DFT results

With r2SCAN+rVV10, we obtain for the reaction HfCl4 → HfCl3* + Cl* at a full inhibitor layer of thiophene (bound by thiophene → C4H4S*; 2.7 per nm²), less one molecule per cell, on bare (110) face of tungsten (1.48 nm² supercell) (remark: an unconfirmed saddle) a transition-state Bader charge of the reacting W atom of -0.07 e, a transition-state Bader charge of the reacting Hf atom of 1.83 e and a transition-state Bader charge of the reacting Cl atom of -0.60 e.